DFT results

Zr2N2Te (space group P63/mmc, hexagonal), at p = 10 GPa; r²SCAN; mean density of states in a window of roughly ±0.2 eV centred on EF: 0.070 states/eV per atom
Zr3N2 (space group R-3m, rhombohedral), +1.2% axial strain in the [1-100] direction; OFR2; mean density of states in a window of roughly ±0.2 eV centred on EF: 0.475 states/eV per atom
La2Ge2Te (space group R-3m, rhombohedral); GAM; mean density of states in a window of roughly ±0.2 eV centred on EF: 0.529 states/eV per atom
TiMoGe4 (space group C2/m), on the lattice of VMoGe4; r²SCAN+SOC; mean density of states in a window of roughly ±0.2 eV centred on EF: 0.327 states/eV per atom
TaMoW6 (space group Cmmm, orthorhombic); r²SCAN-L; mean density of states in a window of roughly ±0.2 eV centred on EF: 0.413 states/eV per atom
AuZn2Ga (space group R3m, rhombohedral); MS-PBEl; mean density of states in a window of roughly ±0.2 eV centred on EF: 0.291 states/eV per atom
Zr3HfCN3 (space group P4mm); HISS; mean density of states in a window of roughly ±0.2 eV centred on EF: 0.235 states/eV per atom
CoAuNi (space group I4mm); HSE (remark: doubtful: the cell isn't fully relaxed); mean density of states in a window of roughly ±0.2 eV centred on EF: 0.428 states/eV per atom; DOS spin polarization near EF: -55.49 %; largest single-site spin moment (m_max): 2.341 Bohr magnetons
Zr3CN2 (space group P-3m1), on the lattice of Ti3CN2; rSCAN; mean density of states in a window of roughly ±0.2 eV centred on EF: 0.239 states/eV per atom
ZrGaAl (space group Pmma, orthorhombic); GGA-PBEsol (remark: doubtful: it relaxed to a cell whose proportions differ from the given one's by over 8%); mean density of states in a window of roughly ±0.2 eV centred on EF: 0.378 states/eV per atom
SrCd3Ga (space group I4mm, tetragonal); HSE12; mean density of states in a window of roughly ±0.2 eV centred on EF: 0.365 states/eV per atom
CaPdPtGe2 (space group I-4m2, tetragonal); optB86b-vdW; mean density of states in a window of roughly ±0.2 eV centred on EF: 0.536 states/eV per atom
Nb2WMo4 (space group R3m, rhombohedral); r²SCAN; mean density of states in a window of roughly ±0.2 eV centred on EF: 0.454 states/eV per atom
MoNiGa (space group I4mm, tetragonal), fixed TaNiGa cell; HSE; mean density of states in a window of roughly ±0.2 eV centred on EF: 0.441 states/eV per atom; Fermi velocity averaged over the Fermi surface: 5.400 10⁵ m/s
Sb3Se2 (space group R-3m, rhombohedral), -3.6% equibiaxial strain in (0001); r²SCAN; mean density of states in a window of roughly ±0.2 eV centred on EF: 0.565 states/eV per atom; average in-plane stress (σxx + σyy)/2 (tensile > 0): -2.582 GPa
TiZn2Al (space group P4/mmm, tetragonal); HISS+SOC; mean density of states in a window of roughly ±0.2 eV centred on EF: 0.285 states/eV per atom; Fermi velocity averaged over the Fermi surface: 6.916 10⁵ m/s
Ni2In-type magnesium silicide; TM; mean density of states in a window of roughly ±0.2 eV centred on EF: 0.369 states/eV per atom
ordered ScAl0.5In0.5 (space group Fm-3m, cubic); DFT-LDA; mean density of states in a window of roughly ±0.2 eV centred on EF: 0.484 states/eV per atom; Fermi velocity averaged over the Fermi surface: 2.774 10⁵ m/s
YPtNi (space group Imma, orthorhombic); SG4 (remark: doubtful: the average over energy may be far from the value at the Fermi level itself, and can even change the other way); mean density of states in a window of roughly ±0.2 eV centred on EF: 0.543 states/eV per atom
SrSb (space group P63/mmc, hexagonal), fixed CaSb cell; r²SCAN (remark: doubtful); mean density of states in a window of roughly ±0.2 eV centred on EF: 0.374 states/eV per atom; Fermi velocity averaged over the Fermi surface: 5.626 10⁵ m/s
Hf4GaPb (space group I422, tetragonal); HSE; mean density of states in a window of roughly ±0.2 eV centred on EF: 0.403 states/eV per atom; Voigt–Reuss–Hill shear modulus: 74.75 GPa; E_Hill: 185.9 GPa; single-crystal elastic constant C11: 205.9 GPa; single-crystal elastic constant C12: 82.77 GPa; single-crystal elastic constant C13: 68.61 GPa
Ti2Ni (space group I4/mmm, tetragonal); r²SCAN+rVV10; mean density of states in a window of roughly ±0.2 eV centred on EF: 0.692 states/eV per atom; Fermi velocity averaged over the Fermi surface: 3.768 10⁵ m/s
ZrSn2 (space group I4/mcm, tetragonal); r²SCAN+D3(BJ)+SOC; mean density of states in a window of roughly ±0.2 eV centred on EF: 0.399 states/eV per atom
YPt4In (space group F-43m, cubic); r²SCAN; mean density of states in a window of roughly ±0.2 eV centred on EF: 0.534 states/eV per atom; intraband plasma frequency ωp (isotropic average): 3.642 eV; ρ0λ averaged over transport directions: 15.27 10⁻¹⁶ Ω m²
BaCa2Mg (space group Fm-3m); r²SCAN; mean density of states in a window of roughly ±0.2 eV centred on EF: 0.643 states/eV per atom; intraband plasma frequency ωp (isotropic average): 2.344 eV; ρ0λ averaged over transport directions: 40.86 10⁻¹⁶ Ω m²
BaPtTlSn2 (space group Imm2, orthorhombic); r²SCAN; mean density of states in a window of roughly ±0.2 eV centred on EF: 0.425 states/eV per atom
Pb5C4Ge (space group I-4m2, tetragonal), -0.5% equibiaxial strain in (001); rev-vdW-DF2; mean density of states in a window of roughly ±0.2 eV centred on EF: 0.149 states/eV per atom
TaV2W2Mo (space group Amm2, orthorhombic), fixed TaNb2W2Mo cell; GAM; mean density of states in a window of roughly ±0.2 eV centred on EF: 1.076 states/eV per atom
W6SiAs (space group Pm-3), on the lattice of V6SiAs; HSEsol; mean density of states in a window of roughly ±0.2 eV centred on EF: 0.292 states/eV per atom
TaNi3 (space group Pm-3m, cubic); GGA-PBEsol; mean density of states in a window of roughly ±0.2 eV centred on EF: 1.950 states/eV per atom; Fermi velocity averaged over the Fermi surface: 1.402 10⁵ m/s
TiNbMo3 (space group R3m, rhombohedral); GGA-PBEsol; mean density of states in a window of roughly ±0.2 eV centred on EF: 0.679 states/eV per atom; Voigt–Reuss–Hill shear modulus: 85.19 GPa; E_Hill: 226.7 GPa; single-crystal elastic constant C11: 329.9 GPa; single-crystal elastic constant C12: 168.2 GPa; single-crystal elastic constant C13: 180.0 GPa
TiRuRhGe (space group F-43m, cubic); vdW-DF2; mean density of states in a window of roughly ±0.2 eV centred on EF: 1.410 states/eV per atom; Fermi velocity averaged over the Fermi surface: 1.538 10⁵ m/s